Simulation summary

| crystal | case | functional | Y 5s share of the extra electron's orbital in the relaxed anion [%] | Y 4d share of the extra electron's orbital in the relaxed anion [%] | share of the extra electron's orbital in the relaxed anion that lies outside the free atoms' occupied shells [%] | root-mean-square radius of the extra electron's orbital in the relaxed anion [Å] |
|---|---|---|---|---|---|---|
| gaseous Y(NH2)3 | name: triamidoyttrium | ωB97M-V//ωB97X-D3(BJ) | 42 | 15 | 39 | 3.2 |